First-principles data

Formula	Symmetry	Theory	Remark	net spin moment [μB per atom]
YMoB4	Pbam	HSE06 hybrid DFT	-	0.00
Ta3Zn3C	Fd-3m	r2SCAN meta-GGA	-	0.00
Pr3Si2	P4/mbm	r2SCAN meta-GGA	4f moments left out; the magnetic order is undecided	0.15
huttonite (ThSiO4)	-	HSE06 hybrid DFT	-	0.00
La5IrAu2	Pbam	r2SCAN+rVV10	-	0.00
TlSn2Se3	Immm	r2SCAN+rVV10	-	0.00
AgMg2AlSe4	I-42m	r2SCAN+rVV10	-	0.00
Gd7InMo12O48	Cm	r2SCAN meta-GGA	the magnetic order is undecided	0.10
CsAlSe2	C2/c	r2SCAN+rVV10	-	0.00
Bi(N3)3	P-1	HSE06+D3	-	0.00
Zn8Ti7VN16	P1	r2SCANh	the magnetic order is undecided	0.03
Cd2P2O7	C2/m	r2SCAN meta-GGA	-	0.00
SrCu2Ga3	Cmcm	r2SCAN meta-GGA	-	0.00
Ba2VS4	Pnma	r2SCAN meta-GGA	the magnetic order is undecided	0.14
Sr6YCr(BO3)6	R-3	HSE06 hybrid DFT	the magnetic order is undecided	0.09
NbN	Fm-3m	r2SCAN meta-GGA	-	0.00
Ag8Zn16InGa7S32	I-42m	r2SCANh	-	0.00
Hf4CuSi4	C2/m	r2SCAN+rVV10	-	0.00
Tb4CuS3	Cmmm	r2SCAN meta-GGA	4f moments left out	0.00
Cu7Ga	Fm-3m	r2SCAN meta-GGA	-	0.00
zinc-blende GaP	F-43m	HSE06 hybrid DFT	-	0.00
Li2ZnGeS4	Pc	r2SCAN meta-GGA	-	0.00
NaHg2O2I	P6_222	r2SCAN+rVV10	-	0.00
Pd48BeP15	Cm	r2SCAN meta-GGA	-	0.00